First-principles data

r²SCAN+rVV10 gives AlCl3 adsorbate on Ge(111) with a complete Ge–H termination layer (coverage 0.80 per nm², intact) a shortest adsorbate–surface Al–H distance of 1.79 angstrom and a largest change in d(Al–Cl) from the free to the adsorbed molecule of 0.032 angstrom. r²SCAN+rVV10 gives AlEt3 adsorbed on Si(111), with one H on each top Si atom (coverage 0.87 per nm², intact) a shortest adsorbate–surface Al–H distance of 2.13 angstrom. r²SCAN+rVV10 gives AlCl3 on H-terminated Si0.5Ge0.5(100)-(2×1), with one H per dimer atom (coverage 0.82 per nm², intact) (remark: one random arrangement of the alloy) a shortest adsorbate–surface Al–H distance of 1.80 angstrom and a largest change in d(Al–Cl) from the free to the adsorbed molecule of 0.045 angstrom.